Simulation summary

1. BeSrSbH (P3m1), substitutional Sn on the Sb site (Sn_Sb), site fraction 1/9: DSH calculated widest gap in the density of states around EF 1.030 eV, calculated energy gap between occupied and unoccupied states 0.356 eV, total spin moment per cell 1 μB, maximum local spin moment 0.192 μB